Simulation summary

crystal	functional	remark	result
doubly H-occupied O vacancy in amorphous indium gallium zinc oxide (In:Ga:Zn = 1:1:2)	DD-PBE0	a learned potential made the glass; not checked against measurements	σ[ε(+2/0)], site-to-site 0.24 eV; spread (1σ) of the +2/0 defect transition level over sites, once any downhill hop has occurred in each charge state 0.27 eV
elementary step AlH(CH3)F* → Al(CH3)F* + H* at the Al/Ir-terminated (110) surface of IrAl	harmonic transition-state theory on rev-vdW-DF2	this method missed its lab check on barriers; no saddle was found on the path	log10 of the reverse rate constant in s⁻¹ at 300 °C, per site at unit coverages 11.8; log10 of the reactive sticking probability at 300 °C 0.0